compound, case, functional, remark, result
intergranular diffusion of Nb along the Σ5 (210)[001] symmetrical tilt boundary in fcc Rh, -, RPBE, the same calculation in r2SCAN missed its lab check, segregation energy referenced to the solute's lowest-energy site in bulk Rh (negative values favor segregation) -0.08 eV
CH3CHOH on (0001)-oriented ruthenium with a preadsorbed MeCp density of 1.9 × 10¹⁴ cm⁻², in-plane cell area 1.59 nm², r²SCAN+rVV10//rev-vdW-DF2, the same calculation in rev-vdW-DF2 missed its lab check on clean surfaces, "formation energy (gas-phase references: CH4, H2O, H2) 1.42 eV"